Computed values

DFT (r2SCAN) run on MoSi₆W₂ (C2/m, #12), (001) face, film thickness 13.4 Å finished: E_vac − E_F = 3.98 eV
PW91 run on face-centered cubic copper, (111) face, film thickness 8.4 Å finished: E_vac − E_F = 4.79 eV; vs measured: work function 4.94 eV (single crystal, (111) face, clean surface)
DFT-LDA run on ordered GaSe₀.₅S₀.₅, v_Ga⁰ (next to 1 Ga and 3 Se) in a sheet, 36 atoms per supercell (remark: doubtful) finished: E_vac − E_F = 5.82 eV
DFT (PBEsol) run on MoTaW (Fmm2, #42), (100) face, film thickness 6.4 Å finished: E_vac − E_F = 4.12 eV
DFT (PBEsol) run on FeIr₃ (Pm3̄m, #221), (111) face, film thickness 6.5 Å (remark: doubtful) finished: E_vac − E_F = 5.40 eV
revPBE run on ordered GeS₁.₂₅Se₀.₇₅, sheet (remark: doubtful) finished: E_vac − E_F = 5.48 eV
DFT (PBEsol) run on Al₄CuPt (R3̄m, #166), (112̄0) face, film thickness 6.2 Å finished: E_vac − E_F = 4.56 eV
DFT (PBEsol) run on CaC2-type lutetium dicarbide, (100) face, film thickness 5.3 Å finished: E_vac − E_F = 3.53 eV